When Co2NiPd (#11) is calculated with PBEsol, the total magnetic moment per atom is 1.1 μB/atom. When Co2Pt (#164) is calculated with LDA, the total magnetic moment per atom is 1.2 μB/atom.